Computed values

At the SevenNet-l3i5 (machine-learned potential) level, scandium niobium bismuth arsenide (Sc2Nb2BiAs) in #63 shows a mean atomic volume of 21.0 Å^3/atom. At the r²SCAN level, intermetallic Nb4VSn2 in #166 shows a mean atomic volume of 18.5 Å^3/atom. According to GGA-PBEsol, LaKSSe in #160 has a mean atomic volume of 29.7 Å^3/atom. According to PET-OMat-S (machine-learned potential), Ni2La3N3SbP in #63 has a mean atomic volume of 17.2 Å^3/atom. At the r²SCAN+rVV10 level, CoSeBr in #12 shows a mean atomic volume of 20.7 Å^3/atom. At the GGA-PBEsol level, cesium potassium sodium telluride (CsKNa2Te2) in #164 shows a mean atomic volume of 36.4 Å^3/atom. At the PET-OMat-S (machine-learned potential) level, intermetallic Ta4Pt4AlIn3 in #215 shows a mean atomic volume of 20.0 Å^3/atom. At the HSE level, ScIn3GaN5 in R3m shows a mean atomic volume of 14.4 Å^3/atom. At the PET-MAD-S 1.6 (machine-learned potential) level, Fr3IrF6 in Fm-3m shows a mean atomic volume of 22.7 Å^3/atom. At the GGA-PBEsol level, intermetallic Pt5In in #12 shows a mean atomic volume of 15.7 Å^3/atom. At the GGA-PBEsol level, barium copper silicide (BaCu2Si) in #194 shows a mean atomic volume of 20.6 Å^3/atom. According to PET-OMat-S (machine-learned potential), strontium platinum arsenide (SrPtAs2) in #63 has a mean atomic volume of 22.5 Å^3/atom.